crystal  symmetry  functional  result
Co2La2Ge2C  C2/m, No. 12  r2SCAN  magnitude of the Co quadrupole coupling constant 37.0 MHz; frequency of the uppermost Co NQR line 7.56 MHz; EFG V_zz (Ge) 9.20 ×10²¹ V/m²; asymmetry parameter of the electric field gradient at Ge 0.13; magnitude of the Ge quadrupole coupling constant 43.6 MHz; frequency of the uppermost Ge NQR line 7.26 MHz
VRhMnO6  P-31c, No. 163  r2SCAN+U  magnitude of the O quadrupole coupling constant 5.89 MHz; frequency of the uppermost O NQR line 1.62 MHz
BaLaS2  P63/mmc  r2SCAN+rVV10  magnitude of the La quadrupole coupling constant 10.4 MHz; frequency of the uppermost La NQR line 2.23 MHz; EFG V_zz (S) -0.17 ×10²¹ V/m²; asymmetry parameter of the electric field gradient at S 0.00; magnitude of the S quadrupole coupling constant 0.280 MHz; frequency of the uppermost S NQR line 0.140 MHz
Ba6Ge2NH  P21/c, No. 14  r2SCAN+rVV10  magnitude of the N quadrupole coupling constant 0.113 MHz; frequency of the uppermost N NQR line 0.101 MHz; EFG V_zz (H) 0.008 ×10²¹ V/m²; asymmetry parameter of the electric field gradient at H 0.61; magnitude of the H quadrupole coupling constant 0.0006 MHz; frequency of the uppermost H NQR line 0.0005 MHz
ZnCeRbSe3  Cmcm, No. 63  r2SCAN+rVV10  magnitude of the Zn quadrupole coupling constant 12.8 MHz; frequency of the uppermost Zn NQR line 3.82 MHz
Mo3S3I  R-3  r2SCAN  magnitude of the S quadrupole coupling constant 5.31 MHz; frequency of the uppermost S NQR line 2.81 MHz; EFG V_zz (I) 20.4 ×10²¹ V/m²; asymmetry parameter of the electric field gradient at I 0.00; magnitude of the I quadrupole coupling constant 339 MHz; frequency of the uppermost I NQR line 102 MHz
YLiAsH  P4/nmm, No. 129  r2SCAN  magnitude of the H quadrupole coupling constant 0.0037 MHz; frequency of the uppermost H NQR line 0.0028 MHz
Ni6CoCr2  Fmmm, No. 69  r2SCAN  magnitude of the Co quadrupole coupling constant 32.8 MHz; frequency of the uppermost Co NQR line 6.89 MHz
MgPd2Cu2  C2/m  r2SCAN  magnitude of the Pd quadrupole coupling constant 51.6 MHz; frequency of the uppermost Pd NQR line 14.4 MHz; EFG V_zz (Cu) 0.83 ×10²¹ V/m²; asymmetry parameter of the electric field gradient at Cu 0.94; magnitude of the Cu quadrupole coupling constant 4.40 MHz; frequency of the uppermost Cu NQR line 2.50 MHz
KIn2Sn2Br7  Imm2  r2SCAN+rVV10  magnitude of the In quadrupole coupling constant 105 MHz; frequency of the uppermost In NQR line 17.5 MHz; EFG V_zz (Sn) -8.37 ×10²¹ V/m²; asymmetry parameter of the electric field gradient at Sn 0.72
β-CaB2H8  P42/m, No. 84  r2SCAN  magnitude of the B quadrupole coupling constant 0.147 MHz; frequency of the uppermost B NQR line 0.074 MHz
Sc3RuAl3Si2  P-62m  r2SCAN  magnitude of the Ru quadrupole coupling constant 18.4 MHz; frequency of the uppermost Ru NQR line 5.52 MHz; EFG V_zz (Al) -2.84 ×10²¹ V/m²; asymmetry parameter of the electric field gradient at Al 0.59; magnitude of the Al quadrupole coupling constant 10.1 MHz; frequency of the uppermost Al NQR line 2.85 MHz
Ba4Pd4Ga  P42/n  r2SCAN  magnitude of the Pd quadrupole coupling constant 171 MHz; frequency of the uppermost Pd NQR line 48.5 MHz; EFG V_zz (Ga) 4.09 ×10²¹ V/m²; asymmetry parameter of the electric field gradient at Ga 0.00; magnitude of the Ga quadrupole coupling constant 16.9 MHz; frequency of the uppermost Ga NQR line 8.45 MHz
Al3NiMg3Si2  P-62m, No. 189  r2SCAN  magnitude of the Ni quadrupole coupling constant 15.2 MHz; frequency of the uppermost Ni NQR line 7.60 MHz; EFG V_zz (Al) 0.91 ×10²¹ V/m²; asymmetry parameter of the electric field gradient at Al 0.75; magnitude of the Al quadrupole coupling constant 3.22 MHz; frequency of the uppermost Al NQR line 0.888 MHz
ZnCaSr2  I4/mmm, No. 139  r2SCAN  magnitude of the Zn quadrupole coupling constant 1.35 MHz; frequency of the uppermost Zn NQR line 0.405 MHz
AlMg4Sr  Pmma, No. 51  r2SCAN  magnitude of the Al quadrupole coupling constant 4.08 MHz; frequency of the uppermost Al NQR line 1.23 MHz
WCrCa2O6  P-1, No. 2  r2SCAN+U  magnitude of the Cr quadrupole coupling constant 5.66 MHz; frequency of the uppermost Cr NQR line 2.85 MHz; EFG V_zz (W) 12.2 ×10²¹ V/m²; asymmetry parameter of the electric field gradient at W 0.28
Au3RuNb10Ta2  Pmmm, No. 47  r2SCAN  magnitude of the Ru quadrupole coupling constant 5.36 MHz; frequency of the uppermost Ru NQR line 1.60 MHz
ZrScAs  P4/nmm, No. 129  r2SCAN  magnitude of the Zr quadrupole coupling constant 3.80 MHz; frequency of the uppermost Zr NQR line 1.14 MHz; EFG V_zz (As) -2.32 ×10²¹ V/m²; asymmetry parameter of the electric field gradient at As 0.00; magnitude of the As quadrupole coupling constant 17.5 MHz; frequency of the uppermost As NQR line 8.73 MHz
In2Al  C2/c  r2SCAN  magnitude of the Al quadrupole coupling constant 2.72 MHz; frequency of the uppermost Al NQR line 0.815 MHz
AcCoCsF6  Imma, No. 74  r2SCAN+U  magnitude of the Co quadrupole coupling constant 80.5 MHz; frequency of the uppermost Co NQR line 15.5 MHz; EFG V_zz (Ac) 22.2 ×10²¹ V/m²; asymmetry parameter of the electric field gradient at Ac 0.92
Ga2Au7CuSb2  I4/mmm, No. 139  r2SCAN  magnitude of the Ga quadrupole coupling constant 47.1 MHz; frequency of the uppermost Ga NQR line 23.6 MHz; EFG V_zz (Sb) -5.47 ×10²¹ V/m²; asymmetry parameter of the electric field gradient at Sb 0.02; magnitude of the Sb quadrupole coupling constant 71.8 MHz; frequency of the uppermost Sb NQR line 21.5 MHz
ZnLaF5  C2/c, No. 15  r2SCAN  magnitude of the Zn quadrupole coupling constant 14.2 MHz; frequency of the uppermost Zn NQR line 4.05 MHz
Y6NSe3S2  C2/m, No. 12  r2SCAN  magnitude of the S quadrupole coupling constant 1.66 MHz; frequency of the uppermost S NQR line 0.832 MHz
MgYKCl6  P-31c, No. 163  r2SCAN+rVV10  magnitude of the Cl quadrupole coupling constant 8.54 MHz; frequency of the uppermost Cl NQR line 4.39 MHz
CuPtSrAs2  P4/nmm, No. 129  r2SCAN  magnitude of the Cu quadrupole coupling constant 0.479 MHz; frequency of the uppermost Cu NQR line 0.240 MHz
GaBa2SbS5  Pnma, No. 62  r2SCAN+rVV10  magnitude of the Ga quadrupole coupling constant 20.4 MHz; frequency of the uppermost Ga NQR line 11.6 MHz; EFG V_zz (Sb) -24.4 ×10²¹ V/m²; asymmetry parameter of the electric field gradient at Sb 0.49; magnitude of the Sb quadrupole coupling constant 320 MHz; frequency of the uppermost Sb NQR line 92.2 MHz
IrZrSc2  Pnma, No. 62  r2SCAN  magnitude of the Zr quadrupole coupling constant 38.8 MHz; frequency of the uppermost Zr NQR line 11.0 MHz
PdAcTeO6  P-31c, No. 163  r2SCAN  magnitude of the O quadrupole coupling constant 7.26 MHz; frequency of the uppermost O NQR line 2.04 MHz
GaZnNi2  P4/mmm, No. 123  r2SCAN  magnitude of the Zn quadrupole coupling constant 6.19 MHz; frequency of the uppermost Zn NQR line 1.86 MHz; EFG V_zz (Ga) -0.40 ×10²¹ V/m²; asymmetry parameter of the electric field gradient at Ga 0.00; magnitude of the Ga quadrupole coupling constant 1.67 MHz; frequency of the uppermost Ga NQR line 0.837 MHz
GaZn2NiLa  Imm2, No. 44  r2SCAN  magnitude of the Ni quadrupole coupling constant 3.65 MHz; frequency of the uppermost Ni NQR line 2.09 MHz; EFG V_zz (Ga) 4.66 ×10²¹ V/m²; asymmetry parameter of the electric field gradient at Ga 0.35; magnitude of the Ga quadrupole coupling constant 19.2 MHz; frequency of the uppermost Ga NQR line 9.82 MHz
BaPdAuGaSn  P4/nmm  r2SCAN  magnitude of the Ga quadrupole coupling constant 11.4 MHz; frequency of the uppermost Ga NQR line 5.68 MHz; EFG V_zz (Sn) 6.21 ×10²¹ V/m²; asymmetry parameter of the electric field gradient at Sn 0.00